Calculations on the electron-impact fragmentation of TeH(CF3) gas into the cation Te(CF3)⁺ and the atomic anion H⁻ with r²SCAN-D4//ωB97X-D3(BJ) (remark: not checked against measurements) yield a minimum energy thermochemically required for the reaction at 0 K of 11.18 eV.
With r²SCAN on r²SCAN+rVV10 geometries, we obtain for reacted CO (inserted into a surface Si-Si bond) on Si(100)-(2×1), with one H on each dimer atom (coverage 0.85 per nm²) (remark: other products may be lower) a vacuum-level shift upon adsorption (vs. the adsorbate-free surface) of 0.45 eV.
With RPBE//r²SCAN+rVV10, we obtain for the removal of one surface atom as GeF4(g) on Ge(100)-p(2×2) + 12.5 F/nm², adsorbed on the bare buckled-dimer surface (1.28 nm² cell) (remark: not checked against measurements; a rebuilt layer, which a real surface needn't reach; an upper bound) an energy of removal at the most favourable site found, using surface ligands where any are needed of 0.15 eV.
Calculations on the gas-phase dissociative electron attachment e⁻ + SnF4(NMe3) → SnF3(NMe3) + F⁻ with ωB97M-V//ωB97X-D3(BJ) (remark: not checked against measurements) yield a minimum energy thermochemically required for the reaction at 0 K of 1.45 eV.
With r²SCAN+rVV10, we obtain for single-layer h-BN (no substrate) with Sn_B next to V_N (remark: the conduction band edge is a weakly bound state; such values missed their lab check) a trap depth Ec − Et (+1/0) of 5.28 eV and a trap depth Ec − Et (0/-1) of 1.15 eV.
Calculations on gaseous Nb(OEt)4⁻ (anion of: tetraethoxoniobium) with ωB97M-V//ωB97X-D3(BJ) yield a spin degeneracy of the electronic ground state of 1.
With r²SCAN+rVV10//rev-vdW-DF2, we obtain for the reaction Al(CH3CH(CH2)CH3)2(EtCp)* → Al(CH3CH(CH2)CH3)2* + (EtCp)* on Al-terminated RuAl(100) (remark: this method puts whole depositions too far uphill) a reaction energy for separately adsorbed reactants and products of 0.06 eV.
Calculations on the tetragonal (P42/nmc) phase of Hf0.5Zr0.5O2 doped with Al on 12.5% of cation sites, with 3.12% of the O sites vacant for charge compensation (clamped to the polar phase's (111) plane at +2% biaxial strain, in its own lowest orientation, one quasi-random Hf14Zr14Al4O62 cell) with r²SCAN+rVV10 (remark: the tetragonal cell is distorted, and is tetragonal only on average) yield a cell volume per cation of 33.46 Å3 and an average biaxial film stress σf (compressive negative) of 5.0 GPa.
With scalar-relativistic r²SCAN, we obtain for the Ga–Se pair (neutral atoms, isolated) (lowest electronic state found, spin-unrestricted) a number of spin-up minus spin-down electrons with the atoms 0.6 Å apart of 1, a number of spin-up minus spin-down electrons with the atoms 0.7 Å apart of 1, a number of spin-up minus spin-down electrons with the atoms 0.8 Å apart of 1, a number of spin-up minus spin-down electrons with the atoms 0.9 Å apart of 1, a number of spin-up minus spin-down electrons with the atoms 1 Å apart of 1 and a number of spin-up minus spin-down electrons with the atoms 1.1 Å apart of 1.
Calculations on a Ga interstitial in gallium monophosphide (charge +1, atom: Ga with 4 P at 2.30 to 2.46 Å and 1 Ga at 2.57 Å, bonded to the defect's own Ga) with DFT-r2SCAN yield a ground-state Bader charge of Ga of 0.76 e and a defect-induced change in the Bader charge on gallium of -0.04 e.
With DFT-PBEsol, we obtain for Ga-substituted m-phase Hf0.5Zr0.5O2 (P21/c) with a Ga cation fraction of 12.5% and a compensating O-vacancy fraction of 3.12% (clamped to the polar phase's (001) plane at -2% biaxial strain, in its own lowest orientation, one quasi-random Hf14Zr14Ga4O62 cell) (remark: not checked against measurements) a computed band-gap energy (counting any defect levels) of 3.72 eV.
Calculations on a defect pair of the Si vacancy and H at an interstitial site in 4H-carborundum (space group P63mc) (4H polytype, charge -3, on the Si site with 4 C at 1.88 to 1.89 Å, atom: Si with 4 C at 1.78 to 1.91 Å, 3.0 Å from the defect) with DFT-r2SCAN yield a ground-state Bader charge of Si of 2.73 e and a defect-induced change in the Bader charge on silicon of 0.00 e.
Calculations on an N atom (in C10H31N5Ta; bonded to 2 C and Ta; one of 4 alike) of reacted Ta(NMe2)5 (turned into C10H31N5Ta (with H from the slab, on Hf and O)) on hydroxylated m-HfO2(-111) slab with 2.3 singly coordinated and 2.3 bridge-bonded OH groups per nm² of surface (coverage 0.76 per nm²) with HSE06 ΔSCF on r²SCAN+rVV10 geometries (remark: its lab check passed, but had no case like this; other products may be lower) yield a BE(N 1s) relative to E_vac of the surface prior to adsorption (single-line experimental calibration) of 402.34 eV.
Calculations on the aqueous equilibrium [Pb(H2O)6]²⁺ + C3H3N2⁻ ⇌ [Pb(C3H4N2)(OH)(H2O)2]⁺ + 3 H2O (ligand, in any protonation state: pyrazole) with DLPNO-CCSD(T)/CBS//B3LYP-D4 plus ωB97M-V/SMD solvation with no outer waters (remark: the same calculation in ωB97M-V/SMD missed its lab check; the method's mean absolute error on like measurements is 9.5 log units) yield a log10 of the stability constant at 25 °C of 16.3.
Calculations on CH3CCHC(CH3)O* → CH3CCHCCH3* + O* on Al/Ni-terminated NiAl(110) with optB88-vdW//rev-vdW-DF2 (remark: the same calculation in rev-vdW-DF2 missed its lab check) yield an activation energy from the adsorbed reactant of 0.37 eV.
Calculations on the step along [011] on the (100) surface of TiN (space group Fm-3m) (unreconstructed, one layer high, from the vicinal (3 -1 1) surface with terraces 4.5 Å wide, lowest-energy edge termination in PBEsol at midway chemical potentials, whose least coordinated atom is N with 3 neighbours, with 0.5 more N atoms per period than the crystal and its terraces would have) with RPBE on rescaled PBEsol geometries (remark: the same calculation in r2SCAN+rVV10 missed its lab check) yield a step formation energy per period at chemical potentials midway between the elemental limits of 961 meV, a step formation energy β per unit length (chemical potentials halfway between the elemental limits) of 317.5 meV/Å, a titanium-rich step-edge formation energy per repeat (μ_Ti at its pure-element value) of 1728 meV and a nitrogen-rich step-edge formation energy per repeat (μ_N at its pure-element value) of 194 meV.
With r²SCAN on HSE06 geometries, we obtain for Cu on Ti's site in anatase TiO2 (space group I41/amd) (charge -2, spin 1/2, about C2v symmetry, nucleus: Cu with 6 O at 1.95 to 2.32 Å, part of the defect and with the most spin) (remark: transition-metal guests' couplings missed their lab check; much of the isotropic part may be the PAW potential's error; the orbital term is left out, and may be large) a copper-63 isotropic hyperfine parameter of -229 MHz.
With DFT-PBEsol, we obtain for Pca2₁ Hf0.5Zr0.5O2 with 3.12% Mn on cation sites, compensated by vacancies on 1.56% of O sites (stress-free, one quasi-random Zr16Hf15MnO63 cell, single domain, axis 1 the long one and 3 along the polarization as counted from fluorite) (remark: not checked against measurements) a d33 of -1.9 pm/V, a d31 of -2.3 pm/V, a d32 of -2.7 pm/V, a d15 of -2.7 pm/V, a d24 of 8.9 pm/V and a d33,f with in-plane substrate clamping, along c of -3.52 pm/V.
With a collision-limit estimate on ωB97M-V//PBE0-D3(BJ), we obtain for the gas-phase reaction Fe(mmp)3 → Fe(mmp)2 + mmp (mmp: 1-methoxy-2-methyl-2-propoxo) (remark: not checked against measurements) an upper bound on log10(k∞/s⁻¹) at 200 °C of -7.1, an upper bound on log10(k∞/s⁻¹) at 300 °C of -2.1 and an upper bound on log10(k∞/s⁻¹) at 400 °C of 1.4.
Calculations on a shorted capacitor of polar (Pca21) Hf0.5Zr0.5O2 (001) between Ni(001) electrodes (8 cation planes thick, ordered alloy, fcc Ni strained to fit the film, abrupt single-domain model, polarization counted from cubic fluorite, at the interface that the polarization points toward) with r²SCAN+rVV10 (remark: not checked against measurements) yield a Zr(film)–Ni(electrode) contacts per unit interface area of 20.8 per nm², a length of the shortest contact between zirconium in the film and nickel in the electrode of 2.56 Å and an average Zr(film)–Ni(electrode) contact distance of 3.13 Å.
With rev-vdW-DF2, we obtain for S* on Ir(100) (1.7 S atoms/nm², most stable site) (remark: the real surface reconstructs, unlike this one) a greatest distance moved by a host atom of 0.04 Å and a lattice distortion energy of the host of 0.07 eV.
With HSE06 on r²SCAN geometries, we obtain for an In atom (neighbours O at 2.08, 2.09, 2.12, 2.19 and 2.33 Å; nearest metal Ga at 3.15 Å; 2.22 Å from the defect) at an O vacancy (charge +1; the missing O was bonded to 4 In; nearest metals In at 1.9 Å, In at 2.2 Å, In at 2.3 Å, In at 2.4 Å and Ga at 3.4 Å) in amorphous InGaZnO_x (In/Ga/Zn molar ratio 3/1/2) (remark: not checked against measurements; a learned potential made the glass; it may ionize in a larger cell; this method's Ga and In couplings were 30 to 70% too small in two measured radicals; the isotropic part lacks core polarization) a ¹¹⁵In isotropic hyperfine coupling constant of 113 MHz, a principal ¹¹⁵In hyperfine coupling constant of least magnitude of 106 MHz, an intermediate-magnitude principal value of the ¹¹⁵In hyperfine tensor of 109 MHz and an A_max(¹¹⁵In) (hyperfine principal value of largest magnitude) of 124 MHz.
With r²SCAN+SOC, we obtain for tetragonal Hf2Ga (space group I4/mcm) (r2SCAN structure) a resistivity–mean free path product for transport along a, constant-λ approximation of 15.6 ×10⁻¹⁶ Ω m², a (ρ₀λ)_c, constant mean free path of 8.20 ×10⁻¹⁶ Ω m² and a ρλ product (constant mean free path, from the direction-averaged conductivity) of 12.0 ×10⁻¹⁶ Ω m².
Calculations on an adlayer of (CH3)3CN on Mo/Si-terminated tetragonal MoSi2(110) (1.25 nm² cell) with RPBE//rev-vdW-DF2 (remark: not checked against measurements; a forced packing, past saturation) yield a coverage-dependent average formation energy per adsorbate, θ = 4.0 nm⁻², relative to CH4, NH3 and H2 in the gas phase of 4.49 eV.